First-principles data

DFT-PBEsol predicts that a (11$\bar{2}$0)-oriented hexagonal ReB surface (P$\bar{6}$m2, #187) has a surface formation energy of 3.91 J m⁻². DFT-r2SCAN predicts that a (001)-oriented monoclinic CsZnInTe$_{3}$ surface (C2/c, #15) has a surface formation energy of 0.15 J m⁻². r2SCAN+U predicts that a (10$\bar{1}$1)-oriented trigonal NaCr(SeO$_{3}$)$_{2}$ surface (P3, #143) has a surface formation energy of 0.57 J m⁻². r2SCAN+rVV10 predicts that a (100)-oriented tetragonal Cu$_{2}$Se surface (P4$_{3}$2$_{1}$2, #96) (remark: perhaps lowered by a distortion) has a surface formation energy of 0.42 J m⁻². DFT-r2SCAN gives a (111)-oriented cubic MnAl$_{12}$ surface (Im$\bar{3}$, #204) a surface formation energy of 1.17 J m⁻². r2SCAN+rVV10 gives the (100) surface of Tl4SrPbTi2S8 (P2) a surface formation energy of 0.35 J m⁻². DFT-r2SCAN predicts that a (10$\bar{1}$0)-oriented hexagonal Ba$_{3}$MgTe$_{2}$S$_{3}$ surface (P6$_{3}$/m, #176) has a surface formation energy of 0.27 J m⁻². DFT-r2SCAN predicts that a (10$\bar{1}$1)-oriented rhombohedral Rb$_{6}$Bi$_{2}$O surface (R$\bar{3}$, #148) has a surface formation energy of 0.18 J m⁻².